First-principles data

We ran Boltzmann equation in r²SCAN+U on rhombohedral HgNiO₂ [R3̄m, No. 166] (temperature: 300) (remark: without scattering by spins) and found that its average κ_lat (r2SCAN+U, 300 K) is 21.4 W/mK, its smallest principal value of the lattice thermal conductivity tensor at room temperature from the Boltzmann transport equation with r²SCAN+U is 17.27 W/mK and its κL,max/κL,min at room temperature from the r²SCAN+U phonon BTE is 1.71.
We ran LDA on tetragonal Li₂BaGa₂O₂N₂ [P4₂/m, No. 84] and found that its average volume per atom is 11.8 Å³ per atom.
We ran r2SCAN on trigonal AlSi₂C₂N [P3m1, No. 156] and found that its heat of formation is -0.71 eV/atom.
When trigonal NaGa₃SnP₄ [P3m1, No. 156] is calculated with HSE06, the computed bandgap is 1.38 eV.
When trigonal Cu₉Sc₅Se₁₂ [P31m, No. 157] is calculated with r²SCAN+rVV10, the heat of formation is -0.99 eV/atom.
We ran Meep, on r²SCAN+rVV10 on orthorhombic La₂RuN₃ [Immm, No. 71] and found that its extinction ratio of the wire grid at 248 nm is 32.7 dB and its wire-grid polarizer transmittance at 248 nm is 45 %.
When the (100) face of orthorhombic Hf₁₁Zr₇N₂₄ [Amm2, No. 38] is calculated with r2SCAN, the valence band maximum below the vacuum level is 5.16 eV.
We ran HSE06 on BeGeP2 [I-42d] and found that its computed bandgap is 1.61 eV.
We ran r2SCAN on tetragonal ordered Mg₀.₂Cd₀.₈Cu [P4/mmm, No. 123] and found that its heat of formation is 0.03 eV/atom.
When the (102) face of tetragonal AgGaGeSiP₄ [I4̄, No. 82] is calculated with r²SCAN+rVV10, the surface energy σ is 0.96 J/m2.
We ran G0W0 with spin-orbit coupling on tetragonal ordered Cd₀.₇₅Zn₀.₂₅S [I4̄2m, No. 121] and found that its computed bandgap is 2.55 eV.
When BaSnTeO6 [P312] is calculated with r2SCAN, the mass density is 5.56 g/cm^3, the formation energy with respect to competing phases is -33 meV/atom and the cohesive energy per atom is 4.69 eV/atom.
We ran r2SCAN on rhombohedral ZrH₃ [R3m, No. 160] and found that its heat of formation is -0.34 eV/atom.
We ran r2SCAN on trigonal AlSiAs [P3m1, No. 156] and found that its average volume per atom is 22.1 Å³ per atom.
We ran PBEsol on ZnPt2O5 [Pmn21] and found that its heat of formation is -0.79 eV/atom.
We ran G0W0 with spin-orbit coupling on tetragonal CdIn₂SnP₄ [I4̄, No. 82] and found that its computed bandgap is 1.16 eV.
When Sc3TiB8 [P6/mmm] is calculated with linear response in r²SCAN, the λep (r2SCAN) is 0.26.
We ran HSE06 on orthorhombic InNbMoTe₄ [Pbcm, No. 57] and found that its heat of formation is -0.39 eV/atom.
When tetragonal ZnBeSe₂ [P4̄m2, No. 115] is calculated with G0W0 with spin-orbit coupling, the computed bandgap is 3.85 eV.
We ran r2SCAN on Pd4S [P-421c] and found that its spectral width of the hyperbolic region is 0.00 eV, its C* value in CIELAB colour space is 5, its perceptual lightness L* is 73, its a* is 5, its b* (yellowness/blueness) is 0.0 and its lowest plasma energy ħω_p over all polarisations is 2.08 eV.
We ran DD-RSH-CAM on orthorhombic MgBe₂O₃ [Imm2, No. 44] and found that its computed difference between the lowest direct and fundamental band gaps (E_dir − Eg) in DD-RSH-CAM is 0.00 eV.
We ran r²SCAN+rVV10 on monoclinic ordered Sn₀.₇₅Ge₀.₂₅Se [Pm, No. 6] and found that its heat of formation is -0.41 eV/atom.
When TiVOs6B16 [Amm2] is calculated with r2SCAN, the mass density is 10.96 g/cm^3, the formation energy with respect to competing phases is 41 meV/atom, the cohesive energy per atom is 6.89 eV/atom and the electronic density of states at the Fermi level N(EF) is 0.22 per eV per atom.
When the (112) surface of ErPtGa5 [P4/mmm] is calculated with r2SCAN, the surface energy σ is 0.89 J/m2.
We ran r2SCAN on the (010) face of orthorhombic Cs₂WO₄ [Pnma, No. 62] and found that its surface energy σ is 0.23 J/m2.
When the (010) surface of Ti4Nb2GaAlH2 [C2] is calculated with r2SCAN, the surface energy σ is 1.89 J/m2.
When P2O5 [P321] is calculated with r2SCAN, the computed smallest valence-to-conduction band separation at the same k-point is 5.35 eV.
When the (01-12) surface of HgHfF6 [R-3] is calculated with r2SCAN, the valence band maximum below the vacuum level is 9.59 eV.
When orthorhombic Fe₅CoB₂ [Amm2, No. 38] is calculated with r2SCAN, the heat of formation is -0.21 eV/atom.
We ran r2SCAN on trigonal Cr₂B₅ [P3̄m1, No. 164] and found that its mass density is 4.97 g/cm^3, its formation energy with respect to competing phases is 40 meV/atom, its cohesive energy per atom is 5.70 eV/atom and its electronic density of states at the Fermi level N(EF) is 0.29 per eV per atom.
We ran r2SCAN on cubic K₆Cd₃V₄S₁₆ [I4̄3d, No. 220] and found that its mass density is 2.75 g/cm^3, its formation energy with respect to competing phases is 27 meV/atom and its cohesive energy per atom is 3.69 eV/atom.
When the (0001) face of rhombohedral BaSr₂As [R3̄m, No. 166] is calculated with r²SCAN+rVV10, the surface energy σ is 0.32 J/m2.